Q: What does RPBE give for the complex formed by an Al vacancy defect and interstitial O in Al3Os2 in I4/mmm (vacant Al 2a site) (remark: not checked against measurements; a lower pair with a displaced host atom isn't counted; only metastable, as the same atoms are lower as a pair)?
A: The formation energy relative to the most stable O site in the extreme Os-rich limit, where a native defect has zero formation energy is 2.55 eV, the formation energy relative to the most stable O site in the extreme Al-rich limit, where a native defect has zero formation energy is 5.13 eV and the defect formation energy relative to the lowest-energy O site, with chemical potentials halfway between their extremes is 3.84 eV.

Task: estimate the r2SCAN result for the complex formed by a Zr vacancy defect and interstitial O in ZrSi2 in Cmcm (remark: not checked against measurements).
Answer: formation energy relative to the most stable O site in the extreme Zr-rich limit, where a native defect has zero formation energy 3.50 eV, formation energy relative to the most stable O site in the extreme Si-rich limit, where a native defect has zero formation energy 0.00 eV and defect formation energy relative to the lowest-energy O site, with chemical potentials halfway between their extremes 1.15 eV

Task: estimate the r2SCAN result for the complex formed by a Sc vacancy defect and interstitial O in AlSc in Pm-3m (remark: not checked against measurements).
Answer: formation energy relative to the most stable O site in the extreme Sc-rich limit, where a native defect has zero formation energy 1.20 eV, formation energy relative to the most stable O site in the extreme Al-rich limit, where a native defect has zero formation energy 0.16 eV and defect formation energy relative to the lowest-energy O site, with chemical potentials halfway between their extremes 0.63 eV

Task: estimate the PBEsol result for the complex formed by an Al vacancy defect and interstitial O in ZrAl3 in I4/mmm (Al vacancy on the 4d site, D0_23 structure) (remark: not checked against measurements).
Answer: formation energy relative to the most stable O site in the extreme Al-rich limit, where a native defect has zero formation energy 2.70 eV, formation energy relative to the most stable O site in the extreme Zr-rich limit, where a native defect has zero formation energy 1.22 eV and defect formation energy relative to the lowest-energy O site, with chemical potentials halfway between their extremes 1.65 eV

Q: What does r2SCAN give for interstitial O next to a vacancy of Al in AuAl2 in Fm-3m (remark: not checked against measurements; a lower pair with a displaced host atom isn't counted; a host atom left its site as it relaxed; only metastable, as the same atoms are lower as a pair)?
A: The formation energy relative to the most stable O site in the extreme Au-rich limit, where a native defect has zero formation energy is 1.21 eV, the formation energy relative to the most stable O site in the extreme Al-rich limit, where a native defect has zero formation energy is 2.80 eV and the defect formation energy relative to the lowest-energy O site, with chemical potentials halfway between their extremes is 1.68 eV.

Q: What does PBEsol give for the complex formed by an Al vacancy defect and interstitial O in LuAl3 in Pm-3m (in a hole beside the vacant site) (remark: not checked against measurements)?
A: The formation energy relative to the most stable O site in the extreme Al-rich limit, where a native defect has zero formation energy is 1.56 eV, the formation energy relative to the most stable O site in the extreme Lu-rich limit, where a native defect has zero formation energy is 0.53 eV and the defect formation energy relative to the lowest-energy O site, with chemical potentials halfway between their extremes is 0.99 eV.

Task: estimate the RPBE result for interstitial O next to a vacancy of Ti in Al2Ti in Cmmm (with the a axis shorter than b) (remark: not checked against measurements).
Answer: formation energy relative to the most stable O site in the extreme Al-rich limit, where a native defect has zero formation energy 0.01 eV, formation energy relative to the most stable O site in the extreme Ti-rich limit, where a native defect has zero formation energy 1.41 eV and defect formation energy relative to the lowest-energy O site, with chemical potentials halfway between their extremes 0.71 eV

Q: What does RPBE give for the complex formed by a Si vacancy defect and interstitial O in Pt2Si in I4/mmm (in a hole beside the vacant site) (remark: not checked against measurements)?
A: The formation energy relative to the most stable O site in the extreme Pt-rich limit, where a native defect has zero formation energy is 0.00 eV, the formation energy relative to the most stable O site in the extreme Si-rich limit, where a native defect has zero formation energy is 4.10 eV and the defect formation energy relative to the lowest-energy O site, with chemical potentials halfway between their extremes is 2.02 eV.